CH$_3$CH(CH$_3$)NH* → CH$_3$CH(CH$_3$)N* + H* on Ni/Si-terminated NiSi(111) / rev-vdW-DF2 / d$_{TS}$(N-H), breaking bond: 1.48 angstrom / magnitude of the TS imaginary frequency with the slab atoms held fixed: 1411 1/cm / q$_{Bader}$(ads) at the TS: -1.27 e / ZPE correction to the forward barrier: -0.18 eV
the reaction SiI2N(CH3)2* → N(CH3)2* + SiI2* on Si-terminated TiSi(210) (axes b < c < a) / harmonic transition-state theory on optB88-vdW//rev-vdW-DF2 (remark: the same calculation in rev-vdW-DF2 missed its lab check on barriers; the barrier may be too low, as DFT didn't follow the whole path) / log10(k$_f$/s⁻¹) at 200 °C: -3.2 / log10(k$_f$/s⁻¹) at 300 °C: -0.6 / log10(k$_f$/s⁻¹) at 400 °C: 1.3
gaseous ZrCl2(SMe), name: dichloro(methanethiolato)zirconium / ωB97M-V//ωB97X-D3(BJ) (remark: not checked against measurements) / adiabatic ionization energy (AIE): 7.25 eV
Si-terminated IrSi(011) with one Ir atom 3.5 Å below the surface replaced by P, axes chosen so that b < a < c / RPBE on rescaled rev-vdW-DF2 geometries (remark: the same calculation in rev-vdW-DF2 missed its lab check on pure metals; a whole plane shifted sideways, so it may depend on the slab's size) / substitution energy of P for Ir (P referenced to gas-phase PH$_3$ minus 3/2 H$_2$, Ir to solid Ir): 2.00 eV